DFT results

Compound  Case  Method  Remark  Result
amorphous multicomponent oxide with In, Ga and Zn cations in a mole ratio of 1:3:2  O atom (bonded to 1 In, 1 Ga and 1 Zn at 1.82 to 2.07 Å), pristine, quenched model 7  HSE06 on r2SCAN geometries  such values missed their lab check; a learned potential made the glass; the sign means little, as η is near 1  NQCC C_Q for ¹⁷O 4.02 MHz
In-Ga-O in the amorphous phase (In:Ga at. ratio 1:1)  O atom (bonded to 2 In and 1 Ga at 1.85 to 2.09 Å), pristine, quenched model 2  LAK on r2SCAN geometries  such values missed their lab check; a learned potential made the glass; the sign means little, as η is near 1  NQCC C_Q for ¹⁷O -4.42 MHz
non-crystalline InGaZnO4 formed by cooling at 3 kelvin per picosecond  O atom (of a hydroxyl; neighbours In at 2.19 Å (which has 5 O), In at 2.19 Å (6 O), In at 2.30 Å (5 O); H at 0.974 Å; 0.97 Å from the defect) at an O vacancy holding two H (charge +2; as one H on metal and a hydroxyl; the missing O was bonded to 2 In and 1 Zn; nearest metals In at 2.1 Å, Zn at 2.1 Å, In at 2.2 Å, Ga at 2.9 Å and Zn at 3.4 Å)  r²SCAN  such values missed their lab check; a learned potential made the glass  NQCC C_Q for ¹⁷O -5.72 MHz; EFG asymmetry parameter η 0.22
amorphous multicomponent oxide with In, Ga and Zn cations in a mole ratio of 4:1:1  O atom (bonded to 2 In and 1 Ga; to 3 In and 1 Ga without the defect; 3.64 Å from the defect) at interstitial H (charge -1; as a hydroxyl; nearest metals In at 2.3 Å, Zn at 2.4 Å, In at 2.5 Å, Zn at 2.5 Å and In at 2.7 Å)  r²SCAN  such values missed their lab check; a learned potential made the glass; it may ionize in a larger cell; metals trap two of the electrons, and in HSE06 such forms are almost never as stable as charge +1  NQCC C_Q for ¹⁷O 4.81 MHz; EFG asymmetry parameter η 0.76
In-Ga-O in the amorphous phase (In:Ga at. ratio 3:1)  O atom (bonded to 3 In at 2.05 to 2.08 Å), pristine, quenched model 3  HSE06 on r2SCAN geometries  such values missed their lab check; a learned potential made the glass  NQCC C_Q for ¹⁷O 5.42 MHz
amorphous multicomponent oxide with In, Ga and Zn cations in a mole ratio of 4:2:3  O atom (bonded to 1 In, 1 Ga and 2 Zn at 1.87 to 2.31 Å), pristine, quenched model 4  LAK on r2SCAN geometries  such values missed their lab check; a learned potential made the glass  NQCC C_Q for ¹⁷O 2.73 MHz
amorphous multicomponent oxide with In, Ga and Zn cations in a mole ratio of 2:1:2  O atom (bonded to 2 In, 1 Ga and 1 Zn; 3.67 Å from the defect) at interstitial H (charge -1; as a hydroxyl; nearest metals Ga at 2.3 Å, In at 2.4 Å, In at 2.6 Å, Zn at 2.7 Å and In at 2.9 Å)  HSE06 on r2SCAN geometries  such values missed their lab check; a learned potential made the glass; metals trap two of the electrons, and in HSE06 such forms are almost never as stable as charge +1  NQCC C_Q for ¹⁷O -1.90 MHz
Ga-Zn-O in the amorphous phase (Ga:Zn at. ratio 1:5)  O atom (neighbours Ga at 1.84 Å (which has 4 O), Zn at 1.87 Å (3 O), Zn at 1.94 Å (4 O); 2.41 Å from the defect) at an O vacancy (charge +2; the missing O was bonded to 1 Ga and 3 Zn; nearest metals Zn at 2.1 Å, Zn at 2.2 Å, Zn at 2.3 Å, Ga at 2.4 Å and Zn at 3.5 Å)  r²SCAN  such values missed their lab check; a learned potential made the glass; includes a lasting rearrangement of the glass  NQCC C_Q for ¹⁷O 4.96 MHz; EFG asymmetry parameter η 0.25
amorphous multicomponent oxide with In, Ga and Zn cations in a mole ratio of 2:1:1  O atom (bonded to 3 In and 1 Zn; 3.95 Å from the defect) at an O vacancy holding one H (charge +1; as H on metal; the missing O was bonded to 2 In and 1 Ga; nearest metals In at 2.1 Å, In at 2.4 Å, Zn at 2.6 Å, Ga at 2.7 Å and Zn at 3.1 Å)  LAK on r2SCAN geometries  such values missed their lab check; a learned potential made the glass  NQCC C_Q for ¹⁷O -2.31 MHz
amorphous In-Ga-Zn oxide (In:Ga:Zn = 3:1:1)  O atom (neighbours Zn at 1.95 Å (which has 4 O), In at 2.11 Å (5 O), In at 2.15 Å (6 O), In at 2.20 Å (6 O); 2.27 Å from the defect) at an O vacancy holding one H (charge +1; as H on metal; the missing O was bonded to 1 In and 3 Zn; nearest metals Zn at 2.0 Å, Zn at 2.1 Å, Zn at 2.4 Å, In at 2.5 Å and In at 3.0 Å)  r²SCAN  such values missed their lab check; a learned potential made the glass; the sign means little, as η is near 1  NQCC C_Q for ¹⁷O 1.93 MHz; EFG asymmetry parameter η 1
amorphous multicomponent oxide with In, Ga and Zn cations in a mole ratio of 1:3:6  O atom (bonded to 1 In and 2 Zn; 3.36 Å from the defect) at an O vacancy holding one H (charge -1; as H on metal; the missing O was bonded to 2 In, 1 Ga and 1 Zn; nearest metals In at 2.0 Å, Zn at 2.0 Å, Ga at 2.5 Å, In at 2.6 Å and Zn at 3.1 Å)  LAK on r2SCAN geometries  such values missed their lab check; a learned potential made the glass; the structure isn't a minimum in HSE06; metals trap two of the electrons, and in HSE06 such forms are almost never as stable as charge +1; includes a lasting rearrangement of the glass  NQCC C_Q for ¹⁷O 4.44 MHz
Ga-Zn-O in the amorphous phase (Ga:Zn at. ratio 2:1)  O atom (bonded to 2 Ga and 1 Zn at 1.83 to 1.95 Å), pristine, quenched model 1  r²SCAN  such values missed their lab check; a learned potential made the glass  NQCC C_Q for ¹⁷O 5.51 MHz; EFG asymmetry parameter η 0.84
In-Zn-O in the amorphous phase (In:Zn at. ratio 2:1)  O atom (bonded to 3 In and 1 Zn; to 4 In without the defect; 3.62 Å from the defect) at interstitial H (charge +1; as a hydroxyl; nearest metals Zn at 2.4 Å, In at 2.7 Å, In at 2.7 Å, Zn at 2.8 Å and In at 2.9 Å)  LAK on r2SCAN geometries  such values missed their lab check; a learned potential made the glass; includes a lasting rearrangement of the glass  NQCC C_Q for ¹⁷O -1.21 MHz
amorphous multicomponent oxide with In, Ga and Zn cations in a mole ratio of 5:1:6  O atom (bonded to 1 In and 3 Zn; 3.04 Å from the defect) at an O vacancy holding two H (charge +2; as one H on metal and a hydroxyl; the missing O was bonded to 1 In, 1 Ga and 1 Zn; nearest metals Zn at 1.7 Å, Ga at 2.0 Å, In at 2.8 Å, Zn at 3.3 Å and Zn at 3.3 Å)  LAK on r2SCAN geometries  such values missed their lab check; a learned potential made the glass  NQCC C_Q for ¹⁷O 1.19 MHz
amorphous-phase Ga2O3  O atom (bonded to 3 Ga; 1.43 Å from the defect) at an O vacancy (charge +2; the missing O was bonded to 3 Ga; nearest metals Ga at 1.9 Å, Ga at 2.1 Å, Ga at 2.3 Å, Ga at 3.0 Å and Ga at 3.1 Å)  r²SCAN  such values missed their lab check; a learned potential made the glass; includes a lasting rearrangement of the glass  NQCC C_Q for ¹⁷O 6.31 MHz; EFG asymmetry parameter η 0.48
amorphous-phase In2O3  O atom (bonded to 4 In; 3.52 Å from the defect) at an O vacancy (charge +2; the missing O was bonded to 4 In; nearest metals In at 2.1 Å, In at 2.2 Å, In at 2.3 Å, In at 2.7 Å and In at 3.5 Å)  HSE06 on r2SCAN geometries  such values missed their lab check; a learned potential made the glass; the structure isn't a minimum in HSE06; includes a lasting rearrangement of the glass; the sign means little, as η is near 1  NQCC C_Q for ¹⁷O -3.16 MHz
amorphous multicomponent oxide with In, Ga and Zn cations in a mole ratio of 2:2:1  O atom (bonded to 1 In and 2 Ga at 1.81 to 2.09 Å), pristine, quenched model 1  r2SCAN with semicore states  such values missed their lab check; a learned potential made the glass  NQCC C_Q for ¹⁷O 3.32 MHz
amorphous multicomponent oxide with In, Ga and Zn cations in a mole ratio of 3:1:2  O atom (neighbours Zn at 1.96 Å (which has 4 O), Zn at 1.97 Å (4 O), In at 2.21 Å (6 O), Zn at 2.27 Å (5 O); 2.59 Å from the defect) at interstitial H (charge -1; as H on metal; nearest metals Ga at 1.6 Å, Zn at 2.1 Å, In at 3.1 Å, Zn at 3.2 Å and In at 3.3 Å)  r²SCAN  such values missed their lab check; a learned potential made the glass; usually not the lowest form at this charge; includes a lasting rearrangement of the glass  NQCC C_Q for ¹⁷O -2.75 MHz; EFG asymmetry parameter η 0.83
amorphous In-Zn oxide (In:Zn = 1:3)  O atom (bonded to 4 Zn; 3.99 Å from the defect) at an O vacancy holding two H (charge 0; as two H on metals; the missing O was bonded to 1 In and 3 Zn; nearest metals Zn at 2.1 Å, Zn at 2.1 Å, Zn at 2.3 Å, In at 2.3 Å and Zn at 3.2 Å)  r²SCAN  such values missed their lab check; a learned potential made the glass  NQCC C_Q for ¹⁷O 3.86 MHz; EFG asymmetry parameter η 0.76